Computed values

## interstitial oxygen in low-density amorphous InGaZnO4 (5.53 g/cm³), site hosting a peroxide anion at net defect charge 0, cation–O distances 1.91 Å (Ga) and 2.02 Å (Zn) for one atom, 1.90 Å (Zn) and 2.20 Å (In) for the other
hybrid DFT (HSE06) results
remark: a learned potential made the glass; not checked against measurements, and a related check on crystals missed; a single hole may be bound too weakly; one site in one model; includes a lasting rearrangement of the glass; a lower form of another sort isn't counted
defect correlation energy U_eff: -0.82 eV

## rupture of the B–O linkage in [B(OH)3-OSiH3]⁻, a molecular cluster model of borosilicate glass, on reaction with OH⁻ under aqueous conditions, dissociative reaction path, 1 M etchant, 3 added explicit waters
ωB97M-V/SMD//B3LYP-D4 results
remark: this method missed its lab check; continuum solvation is poor at so high a charge
reactant-complex free energy at 25 °C, referenced to the free reactants: 34.2 kJ/mol
Gibbs energy of the first transition state relative to the separated reactants (B-O breaks, 25 °C): 57.3 kJ/mol
free energy of the bond-cleaved intermediate (no replacement group bound) with respect to the isolated reactants at 25 °C: 30.4 kJ/mol
Gibbs free energy of TS2 (B–O bond formation) relative to the separated reactants at 25 °C: 58.9 kJ/mol
G(product complex) − G(separated reactants) at 25 °C: 7.6 kJ/mol

## baddeleyite-type HfO2, scandium dopant on a hafnium site, charge 0, spin 1/2, about C1 symmetry, nucleus: Hf with 7 O at 2.03 to 2.21 Å, 2.14 Å from the atom with the most spin
hybrid DFT (HSE06) results
remark: a lower, rearranged state exists; the isotropic part lacks core polarization
principal component of A(¹⁷⁷Hf) with the smallest absolute value: -17.6 MHz
¹⁷⁷Hf HFC principal value Aii (second largest in magnitude): -18.7 MHz
¹⁷⁷Hf HFC principal value Aii (greatest in magnitude): -20.5 MHz

## dissociation of Al(N(CH3)2)2F* into Al(N(CH3)2)F* and N(CH3)2* on Al-terminated γ-TiAl(110)
rev-vdW-DF2 results
remark: this method missed its lab check
transition-state energy relative to the adsorbed reactant: 0.97 eV
transition-state energy relative to the gas-phase reactant: -1.95 eV

## amorphous phase of SiO2, one Xe atom, at the migration bottleneck of one glass model, inside a ring with 7 Si and 7 O members, centred 2.19 Å from the nearest atom before gas insertion, tightest contact 2.71 Å from guest Xe to host O
rev-vdW-DF2 on r2SCAN+rVV10 geometries results
remark: not checked against measurements; a learned potential made the glass
energy barrier for permeation from the gas phase to the highest saddle point on the most favourable path through the glass: 2.65 eV
diffusion activation energy ED (maximum along the most favourable pathway through the glass, measured from the most stable site): 2.58 eV

## gaseous IrCp(C2H4)(CO), name: carbonyl(cyclopentadienyl)(ethylene)iridium
binary-encounter-Bethe (BEB) theory on Hartree-Fock orbitals with an ωB97M-V threshold results
remark: not checked against measurements; Hartree-Fock's electronic state may differ from DFT's
total ionization cross section at an incident electron energy of 8 eV: 0.0942 Å²
total ionization cross section at an incident electron energy of 10 eV: 0.630 Å²
total ionization cross section at an incident electron energy of 12 eV: 1.75 Å²
total ionization cross section at an incident electron energy of 15 eV: 4.00 Å²
total ionization cross section at an incident electron energy of 20 eV: 8.60 Å²
total ionization cross section at an incident electron energy of 30 eV: 16.0 Å²

## the Σ9 (114)[1-10] symmetric tilt grain boundary in rock-salt HfN
DFT (r2SCAN) results
remark: not checked against measurements
excess energy of the grain boundary per unit area: 1.788 J m-2
area-normalised excess volume: 0.92 Å

## the gas-phase dissociative electron attachment e⁻ + MoSCl3 → MoCl3⁻ + S
CCSD(T)//ωB97X-D3(BJ) results
remark: not checked against measurements; a large triples correction
minimum energy thermochemically required for the reaction at 0 K: 1.62 eV

## gaseous Zr(CH2SiMe3)Cl3, name: trichloro(trimethylsilylmethyl)zirconium
ωB97M-V//ωB97X-D3(BJ) results
C 2p contribution to the hole orbital after ionisation without geometry relaxation: 70 %
Zr 4d contribution to the hole orbital after ionisation without geometry relaxation: 13 %
Si 3p contribution to the hole orbital after ionisation without geometry relaxation: 5 %
rms radius of the hole orbital for vertical ionization: 1.9 Å

## a 4-layer stack of H-MoTe2 in AbA BcB AbA BcB stacking, sites lettered from the bottom, anions in capitals, doped by two symmetric gates, carriers at 300 K, atoms held fixed
rev-vdW-DF2 with spin-orbit coupling results
remark: not checked against measurements
n_3/n_tot (layers numbered from the bottom) at electron doping n_tot = 1×10¹³ cm⁻²: 0.38
n_4/n_tot (layers numbered from the bottom) at electron doping n_tot = 1×10¹³ cm⁻²: 0.15
n_1/n_tot (layers numbered from the bottom) at electron doping n_tot = 3×10¹³ cm⁻²: 0.24
n_2/n_tot (layers numbered from the bottom) at electron doping n_tot = 3×10¹³ cm⁻²: 0.25
n_3/n_tot (layers numbered from the bottom) at electron doping n_tot = 3×10¹³ cm⁻²: 0.32
n_4/n_tot (layers numbered from the bottom) at electron doping n_tot = 3×10¹³ cm⁻²: 0.18

## amorphous In-Ga-Zn oxide (In:Ga:Zn = 3:1:1), O atom (bonded to 2 In, 1 Ga and 1 Zn; to 2 In and 2 Zn without the defect; 2.77 Å from the defect) at interstitial H (charge -1; as a hydroxyl; nearest metals In at 2.7 Å, In at 2.8 Å, In at 2.9 Å, In at 3.0 Å and Zn at 3.1 Å)
DFT (r2SCAN) results
remark: such values missed their lab check; a learned potential made the glass; metals trap two of the electrons, and in HSE06 such forms are almost never as stable as charge +1; includes a lasting rearrangement of the glass
¹⁷O QCC (C_Q): 4.19 MHz
EFG asymmetry parameter η: 0.81

## amorphous Si3N4 with 4.3 NH2 and 4.3 NH per nm², bis(ethylcyclopentadienyl)ruthenium adsorbed on a full inhibitor layer of dichlorodimethylsilane (bound by SiMe2Cl2 + H* → SiC2H6Cl* + HCl; 2.6 per nm²), 1.16 nm² cell, gas at 10 Pa
transition-state theory on optB88-vdW//r2SCAN+rVV10 results
remark: not checked against measurements; one patch of a glass that a learned potential made; the slab has a lower form; with estimated vibrations
log10 of the equilibrium fractional coverage of the molecular (non-dissociated) precursor state at 250 °C, ignoring its reactions: -4.6

## Mg adatom on free-standing 1L 1H-WSe2 with a WSe6 nanopore (one W and all six Se bonded to it absent), adsorbed state, relaxed
r2SCAN+rVV10 results
atoms-in-molecules (AIM) charge on Mg: 1.46 e
Mg magnetic moment (Hirshfeld): 0.00 μ_B
net spin moment: 0 μ_B
shortest Mg-W distance: 3.18 Å

## clean copper (111) surface, reaction Ru(EtCp)2 → C14H17Ru* + H* (by C-H scission; Ru(EtCp)2 = bis(ethylcyclopentadienyl)ruthenium), 0.88 nm² slab cell, gas phase at 10 Pa
transition-state theory on optB88-vdW//r2SCAN+rVV10 results
remark: r2SCAN+rVV10 missed its lab check on sticking probabilities; assumes that the H is carried off; crowded by its periodic images; with estimated vibrations
log10 of the net rate per site in s⁻¹ at 150 °C, ignoring competing reactions: -1.5
log10 of the net rate per site in s⁻¹ at 250 °C, ignoring competing reactions: -0.8
log10 of the net rate per site in s⁻¹ at 350 °C, ignoring competing reactions: -0.7
log10 of the net rate per site in s⁻¹ at 450 °C, ignoring competing reactions: -0.6

## dissociation of adsorbed SiCl2I2 into adsorbed SiCl2I and I on the Ni/Si-terminated NiSi(111) surface
r2SCAN+rVV10//rev-vdW-DF2 results
remark: not checked against measurements
ΔE of reaction with adsorbates at infinite separation: -1.93 eV

## Sn_Ga near the a-SiO2/a-InGaZnO4 interface (model 2), 3.9 Å deep in a-InGaZnO4, measured from interface 1
HISS results
remark: one site in one model; shallow levels aren't counted
Fermi-level-independent charge state in the band gap of amorphous InGaZnO4: 1 e